Simulation summary

* amorphous In-Zn mixed oxide with a molar In-to-Zn ratio of 2:1, O atom (bonded to 1 In and 3 Zn; 2.84 Å from the defect) at interstitial H (charge -1; as a hydroxyl; nearest metals In at 2.4 Å, In at 2.7 Å, In at 2.7 Å, In at 2.8 Å and Zn at 2.8 Å): DFT-r2SCAN (remark: not checked against measurements; a learned potential made the glass; the structure isn't a minimum in HSE06; it may ionize in a larger cell; metals trap two of the electrons, and in HSE06 such forms are almost never as stable as charge +1; without the cell's charged background, about 0.2 eV higher per unit of positive charge; with the core hole its sign may differ) initial-state O 1s core-level binding energy shift relative to the O average in the defect-free film 0.10 eV, initial-state ΔBE(O 1s) vs. the same atom without the defect -0.08 eV
* amorphous Ga-Zn mixed oxide with a molar Ga-to-Zn ratio of 1:1, O atom (bonded to 1 Ga and 2 Zn; 1.57 Å from the defect) at interstitial H (charge +1; as a hydroxyl; nearest metals Zn at 2.5 Å, Ga at 2.5 Å, Ga at 2.5 Å, Ga at 2.6 Å and Zn at 2.8 Å): DFT-r2SCAN (remark: not checked against measurements; a learned potential made the glass; includes a lasting rearrangement of the glass; without the cell's charged background, about 0.2 eV higher per unit of positive charge; with the core hole its sign may differ) initial-state O 1s core-level binding energy shift relative to the O average in the defect-free film 0.19 eV, initial-state ΔBE(O 1s) vs. the same atom without the defect 0.28 eV
* amorphous In-Zn mixed oxide with a molar In-to-Zn ratio of 1:3, O atom (bonded to 1 In and 3 Zn; 2.94 Å from the defect) at an O vacancy holding two H (charge +2; as one H on metal and a hydroxyl; the missing O was bonded to 4 Zn; nearest metals Zn at 1.9 Å, Zn at 1.9 Å, Zn at 2.1 Å, Zn at 3.2 Å and Zn at 3.4 Å): DFT-r2SCAN (remark: not checked against measurements; a learned potential made the glass; without the cell's charged background, about 0.2 eV higher per unit of positive charge; with the core hole its sign may differ) initial-state O 1s core-level binding energy shift relative to the O average in the defect-free film -0.04 eV, initial-state ΔBE(O 1s) vs. the same atom without the defect 0.24 eV
* amorphous In-Ga-Zn oxide (In:Ga:Zn = 2:1:2), O atom (bonded to 2 In, 1 Ga and 1 Zn; 2.77 Å from the defect) at an O vacancy with one H 2.9 Å away (charge -1; as H on metal; the missing O was bonded to 2 Ga and 1 Zn; the metals nearest to the vacant site are In at 2.1 Å, In at 2.1 Å, Zn at 2.2 Å, Zn at 3.3 Å and Ga at 3.4 Å): DFT-r2SCAN (remark: not checked against measurements; a learned potential made the glass; it may ionize in a larger cell; metals trap two of the electrons, and in HSE06 such forms are almost never as stable as charge +1; includes a lasting rearrangement of the glass; without the cell's charged background, about 0.2 eV higher per unit of positive charge; with the core hole its sign may differ) initial-state O 1s core-level binding energy shift relative to the O average in the defect-free film -0.10 eV, initial-state ΔBE(O 1s) vs. the same atom without the defect 0.32 eV
* non-crystalline In–Ga–Zn oxide with [In]:[Ga]:[Zn] = 3:1:1, O atom (bonded to 4 In; 3.57 Å from the defect) at an O vacancy (charge 0; the missing O was bonded to 4 In; nearest metals In at 1.8 Å, In at 1.9 Å, In at 2.3 Å, In at 2.8 Å and Zn at 3.8 Å): DFT-r2SCAN (remark: not checked against measurements; a learned potential made the glass; the structure isn't a minimum in HSE06; includes a lasting rearrangement of the glass; with the core hole its sign may differ) initial-state O 1s core-level binding energy shift relative to the O average in the defect-free film -0.27 eV, initial-state ΔBE(O 1s) vs. the same atom without the defect -0.47 eV
* non-crystalline In–Ga–Zn oxide with [In]:[Ga]:[Zn] = 5:1:3, O atom (neighbours Ga at 1.88 Å (which has 4 O), Zn at 1.89 Å (3 O), Zn at 1.93 Å (4 O); 2.51 Å from the defect) at an O vacancy holding one H (charge -1; as H on metal; the missing O was bonded to 2 In and 2 Zn; nearest metals In at 1.7 Å, In at 2.0 Å, Zn at 2.3 Å, Zn at 2.9 Å and Ga at 3.6 Å): DFT-r2SCAN (remark: not checked against measurements; a learned potential made the glass; it may ionize in a larger cell; metals trap two of the electrons, and in HSE06 such forms are almost never as stable as charge +1; without the cell's charged background, about 0.2 eV higher per unit of positive charge; with the core hole its sign may differ) initial-state O 1s core-level binding energy shift relative to the O average in the defect-free film -0.37 eV, initial-state ΔBE(O 1s) vs. the same atom without the defect -0.82 eV
* amorphous In-Ga-Zn oxide (In:Ga:Zn = 3:1:2), O atom (bonded to 2 In and 2 Zn; 3.23 Å from the defect) at interstitial H (charge +1; as a hydroxyl; nearest metals In at 2.4 Å, In at 2.4 Å, Ga at 2.4 Å, Zn at 2.6 Å and Zn at 3.2 Å): DFT-r2SCAN (remark: not checked against measurements; a learned potential made the glass; without the cell's charged background, about 0.2 eV higher per unit of positive charge; with the core hole its sign may differ) initial-state O 1s core-level binding energy shift relative to the O average in the defect-free film 0.03 eV, initial-state ΔBE(O 1s) vs. the same atom without the defect 0.34 eV
* amorphous In-Ga oxide (In:Ga = 2:1), O atom (bonded to 2 In and 2 Ga; 3.88 Å from the defect) at an O vacancy (charge 0; the missing O was bonded to 4 In; nearest metals In at 1.8 Å, In at 1.9 Å, In at 2.4 Å, In at 2.5 Å and Ga at 3.5 Å): DFT-r2SCAN (remark: not checked against measurements; a learned potential made the glass; with the core hole its sign may differ) initial-state O 1s core-level binding energy shift relative to the O average in the defect-free film 0.01 eV, initial-state ΔBE(O 1s) vs. the same atom without the defect 0.08 eV
* non-crystalline In–Ga–Zn oxide with [In]:[Ga]:[Zn] = 3:2:1, O atom (bonded to 2 In and 2 Ga; 3.94 Å from the defect) at interstitial H (charge -1; as H on metal; nearest metals Ga at 1.7 Å, Ga at 1.9 Å, Ga at 2.8 Å, Ga at 2.9 Å and In at 3.3 Å): DFT-r2SCAN (remark: not checked against measurements; a learned potential made the glass; usually not the lowest form at this charge; without the cell's charged background, about 0.2 eV higher per unit of positive charge; with the core hole its sign may differ) initial-state O 1s core-level binding energy shift relative to the O average in the defect-free film -0.02 eV, initial-state ΔBE(O 1s) vs. the same atom without the defect -0.14 eV
* amorphous In-Zn mixed oxide with a molar In-to-Zn ratio of 1:5, O atom (bonded to 1 In and 3 Zn; 3.09 Å from the defect) at an O vacancy holding two H (charge +2; as one H on metal and a hydroxyl; the missing O was bonded to 4 Zn; nearest metals Zn at 1.7 Å, Zn at 2.0 Å, Zn at 2.2 Å, Zn at 2.6 Å and In at 3.1 Å): DFT-r2SCAN (remark: not checked against measurements; a learned potential made the glass; includes a lasting rearrangement of the glass; without the cell's charged background, about 0.2 eV higher per unit of positive charge; with the core hole its sign may differ) initial-state O 1s core-level binding energy shift relative to the O average in the defect-free film 0.14 eV, initial-state ΔBE(O 1s) vs. the same atom without the defect -0.09 eV
* amorphous In-Ga mixed oxide with a molar In-to-Ga ratio of 1:1, O atom (bonded to 1 In and 2 Ga; 2.58 Å from the defect) at interstitial H (charge -1; as H on metal; nearest metals Ga at 1.7 Å, Ga at 2.0 Å, In at 3.1 Å, In at 3.1 Å and In at 3.3 Å): DFT-r2SCAN (remark: not checked against measurements; a learned potential made the glass; usually not the lowest form at this charge; without the cell's charged background, about 0.2 eV higher per unit of positive charge; with the core hole its sign may differ) initial-state O 1s core-level binding energy shift relative to the O average in the defect-free film -0.04 eV, initial-state ΔBE(O 1s) vs. the same atom without the defect -0.24 eV
* amorphous Ga-Zn mixed oxide with a molar Ga-to-Zn ratio of 2:1, O atom (bonded to 3 Ga; 3.11 Å from the defect) at an O vacancy (charge +2; the missing O was bonded to 2 Ga and 1 Zn; nearest metals Zn at 2.4 Å, Ga at 2.5 Å, Ga at 2.8 Å, Ga at 2.9 Å and Zn at 3.3 Å): DFT-r2SCAN (remark: not checked against measurements; a learned potential made the glass; without the cell's charged background, about 0.2 eV higher per unit of positive charge; with the core hole its sign may differ) initial-state O 1s core-level binding energy shift relative to the O average in the defect-free film 0.07 eV, initial-state ΔBE(O 1s) vs. the same atom without the defect -0.04 eV
* amorphous Ga-Zn oxide (Ga:Zn = 1:2), O atom (bonded to 3 Ga; 3.81 Å from the defect) at interstitial H (charge -1; as a hydroxyl; nearest metals Ga at 2.5 Å, Zn at 2.6 Å, Zn at 2.7 Å, Zn at 2.8 Å and Ga at 2.8 Å): DFT-r2SCAN (remark: not checked against measurements; a learned potential made the glass; metals trap two of the electrons, and in HSE06 such forms are almost never as stable as charge +1; without the cell's charged background, about 0.2 eV higher per unit of positive charge; with the core hole its sign may differ) initial-state O 1s core-level binding energy shift relative to the O average in the defect-free film 0.71 eV, initial-state ΔBE(O 1s) vs. the same atom without the defect -0.21 eV
* non-crystalline In–Ga–Zn oxide with [In]:[Ga]:[Zn] = 10:1:1, O atom (bonded to 4 In; 3.26 Å from the defect) at interstitial H (charge -1; as H on metal; nearest metals In at 1.8 Å, Zn at 2.7 Å, In at 2.9 Å, In at 3.3 Å and Ga at 3.3 Å): DFT-r2SCAN (remark: not checked against measurements; a learned potential made the glass; the structure isn't a minimum in HSE06; usually not the lowest form at this charge; without the cell's charged background, about 0.2 eV higher per unit of positive charge; with the core hole its sign may differ) initial-state O 1s core-level binding energy shift relative to the O average in the defect-free film 0.12 eV, initial-state ΔBE(O 1s) vs. the same atom without the defect 0.02 eV
* amorphous In-Ga mixed oxide with a molar In-to-Ga ratio of 1:5, O atom (bonded to 1 In and 2 Ga; 3.20 Å from the defect) at an O vacancy (charge +2; the missing O was bonded to 1 In and 2 Ga; nearest metals Ga at 1.7 Å, Ga at 2.3 Å, In at 2.5 Å, Ga at 3.0 Å and Ga at 3.2 Å): DFT-r2SCAN (remark: not checked against measurements; a learned potential made the glass; without the cell's charged background, about 0.2 eV higher per unit of positive charge; with the core hole its sign may differ) initial-state O 1s core-level binding energy shift relative to the O average in the defect-free film -0.73 eV, initial-state ΔBE(O 1s) vs. the same atom without the defect -0.38 eV
* InGaZnO<sub>4</sub> in the amorphous state, O atom (bonded to 1 Ga and 2 Zn; 3.14 Å from the defect) at an O vacancy with one H 2.2 Å away (charge -1; as H on metal; the missing O was bonded to 1 Ga and 2 Zn; the metals nearest to the vacant site are Zn at 1.6 Å, Ga at 1.7 Å, Zn at 1.7 Å, Zn at 2.7 Å and Zn at 3.3 Å): DFT-r2SCAN (remark: not checked against measurements; a learned potential made the glass; it may ionize in a larger cell; metals trap two of the electrons, and in HSE06 such forms are almost never as stable as charge +1; without the cell's charged background, about 0.2 eV higher per unit of positive charge; with the core hole its sign may differ) initial-state O 1s core-level binding energy shift relative to the O average in the defect-free film -0.29 eV, initial-state ΔBE(O 1s) vs. the same atom without the defect 0.12 eV
* non-crystalline In–Ga–Zn oxide with [In]:[Ga]:[Zn] = 1:2:1, O atom (bonded to 1 In and 2 Ga; to 2 Ga and 1 Zn without the defect; 3.03 Å from the defect) at interstitial H (charge +1; as a hydroxyl; nearest metals Ga at 2.5 Å, Zn at 2.5 Å, Zn at 2.6 Å, In at 2.8 Å and Ga at 3.0 Å): DFT-r2SCAN (remark: not checked against measurements; a learned potential made the glass; without the cell's charged background, about 0.2 eV higher per unit of positive charge; with the core hole its sign may differ) initial-state O 1s core-level binding energy shift relative to the O average in the defect-free film 0.17 eV, initial-state ΔBE(O 1s) vs. the same atom without the defect -0.31 eV
* non-crystalline In–Ga–Zn oxide with [In]:[Ga]:[Zn] = 2:3:1, O atom (bonded to 2 Ga and 1 Zn; 2.57 Å from the defect) at an O vacancy with one H 3.9 Å away (charge -1; as H on metal; the missing O was bonded to 1 In, 2 Ga and 1 Zn; the metals nearest to the vacant site are Zn at 1.5 Å, Ga at 1.8 Å, Ga at 2.1 Å, Zn at 2.6 Å and In at 3.6 Å): DFT-r2SCAN (remark: not checked against measurements; a learned potential made the glass; metals trap two of the electrons, and in HSE06 such forms are almost never as stable as charge +1; without the cell's charged background, about 0.2 eV higher per unit of positive charge; with the core hole its sign may differ) initial-state O 1s core-level binding energy shift relative to the O average in the defect-free film 0.05 eV, initial-state ΔBE(O 1s) vs. the same atom without the defect 0.28 eV
* amorphous In-Ga-Zn oxide (In:Ga:Zn = 4:2:3), O atom (bonded to 1 In and 3 Zn; 2.84 Å from the defect) at an O vacancy with one H 2.2 Å away (charge -1; as H on metal; the missing O was bonded to 1 In, 1 Ga and 2 Zn; the metals nearest to the vacant site are Zn at 1.4 Å, Ga at 1.5 Å, Zn at 2.0 Å, In at 2.4 Å and Zn at 3.4 Å): DFT-r2SCAN (remark: not checked against measurements; a learned potential made the glass; it may ionize in a larger cell; metals trap two of the electrons, and in HSE06 such forms are almost never as stable as charge +1; without the cell's charged background, about 0.2 eV higher per unit of positive charge; with the core hole its sign may differ) initial-state O 1s core-level binding energy shift relative to the O average in the defect-free film -0.29 eV, initial-state ΔBE(O 1s) vs. the same atom without the defect 0.12 eV
* non-crystalline In–Ga–Zn oxide with [In]:[Ga]:[Zn] = 1:3:6, O atom (bonded to 1 In, 1 Ga and 1 Zn; 3.90 Å from the defect) at interstitial H (charge +1; as a hydroxyl; nearest metals Zn at 2.2 Å, Zn at 2.4 Å, Ga at 2.4 Å, In at 2.7 Å and Zn at 2.8 Å): DFT-r2SCAN (remark: not checked against measurements; a learned potential made the glass; without the cell's charged background, about 0.2 eV higher per unit of positive charge; with the core hole its sign may differ) initial-state O 1s core-level binding energy shift relative to the O average in the defect-free film -0.45 eV, initial-state ΔBE(O 1s) vs. the same atom without the defect 0.11 eV
* amorphous In2O3, O atom (bonded to 3 In; 3.54 Å from the defect) at interstitial H (charge +1; as a hydroxyl; nearest metals In at 2.7 Å, In at 2.7 Å, In at 2.7 Å, In at 3.2 Å and In at 3.8 Å): DFT-r2SCAN (remark: not checked against measurements; a learned potential made the glass; the structure isn't a minimum in HSE06; without the cell's charged background, about 0.2 eV higher per unit of positive charge; with the core hole its sign may differ) initial-state O 1s core-level binding energy shift relative to the O average in the defect-free film -0.70 eV, initial-state ΔBE(O 1s) vs. the same atom without the defect -0.01 eV
* amorphous Ga-Zn mixed oxide with a molar Ga-to-Zn ratio of 1:5, O atom (bonded to 4 Zn; 2.90 Å from the defect) at interstitial H (charge -1; as a hydroxyl; nearest metals Zn at 2.4 Å, Zn at 2.5 Å, Zn at 2.6 Å, Zn at 2.6 Å and Zn at 2.8 Å): DFT-r2SCAN (remark: not checked against measurements; a learned potential made the glass; it may ionize in a larger cell; metals trap two of the electrons, and in HSE06 such forms are almost never as stable as charge +1; includes a lasting rearrangement of the glass; without the cell's charged background, about 0.2 eV higher per unit of positive charge; with the core hole its sign may differ) initial-state O 1s core-level binding energy shift relative to the O average in the defect-free film -0.07 eV, initial-state ΔBE(O 1s) vs. the same atom without the defect 0.04 eV
* amorphous Ga-Zn mixed oxide with a molar Ga-to-Zn ratio of 5:1, O atom (bonded to 3 Ga; 3.82 Å from the defect) at an O vacancy holding one H (charge +1; as H on metal; the missing O was bonded to 3 Ga; nearest metals Ga at 1.6 Å, Ga at 2.0 Å, Ga at 3.0 Å, Ga at 3.1 Å and Zn at 3.3 Å): DFT-r2SCAN (remark: not checked against measurements; a learned potential made the glass; includes a lasting rearrangement of the glass; without the cell's charged background, about 0.2 eV higher per unit of positive charge; with the core hole its sign may differ) initial-state O 1s core-level binding energy shift relative to the O average in the defect-free film 0.65 eV, initial-state ΔBE(O 1s) vs. the same atom without the defect -0.09 eV
* non-crystalline In–Ga–Zn oxide with [In]:[Ga]:[Zn] = 1:1:2, O atom (bonded to 1 In and 3 Zn; 3.32 Å from the defect) at an O vacancy (charge +2; the missing O was bonded to 2 In and 2 Zn; nearest metals Zn at 1.8 Å, In at 2.3 Å, In at 2.3 Å, Zn at 2.8 Å and Ga at 3.3 Å): DFT-r2SCAN (remark: not checked against measurements; a learned potential made the glass; without the cell's charged background, about 0.2 eV higher per unit of positive charge; with the core hole its sign may differ) initial-state O 1s core-level binding energy shift relative to the O average in the defect-free film 0.52 eV, initial-state ΔBE(O 1s) vs. the same atom without the defect 0.10 eV